DFT results

- LiI·H2O (Pmma): DFT-HSE06 calculated Eg^dir 5.00 eV, calculated electronic band gap Eg with SOC included 4.66 eV, calculated direct gap Eg,dir with spin-orbit coupling included 4.74 eV
- BaSrH2Se (Cmcm): DFT-HSE06 calculated Eg^dir 3.44 eV, calculated electronic band gap Eg with SOC included 3.41 eV
- K2AuAs (Cmcm): DFT-HSE06 calculated Eg^dir 1.58 eV, calculated electronic band gap Eg with SOC included 1.44 eV, calculated direct gap Eg,dir with spin-orbit coupling included 1.48 eV
- Ba3LaInW2O12 (R3m): DFT-HSE06 calculated Eg^dir 4.52 eV, calculated electronic band gap Eg with SOC included 4.44 eV, calculated direct gap Eg,dir with spin-orbit coupling included 4.48 eV